Fe3PtNi2 (C2/m), (100) surface, d_slab = 3.8 Å by EAM (force field) → γ_surf 2.19 J m⁻²
Na3Ag2Cl5 (C2/m), (100) surface, d_slab = 17.2 Å by SevenNet-l3i5+D3(BJ) (machine-learned potential) → γ_surf 0.59 J m⁻²